HSE predicts that a V_N–F complex near the SiO₂/polar GaN interface (in the GaN, 3.9 Å away from interface 1 with SiO₂, gallium face (0001)) (remark: one site in one model; not checked against measurements) has a binding energy (positive if bound) relative to interstitial F 4.9 Å into the GaN (Fermi level at the VBM of GaN) of 6.95 eV, a binding energy (positive if bound) relative to interstitial F 4.9 Å into the GaN (Fermi level at mid-gap of GaN) of 4.78 eV and a binding energy (positive if bound) relative to interstitial F 4.9 Å into the GaN (Fermi level at the CBM of GaN) of 2.36 eV.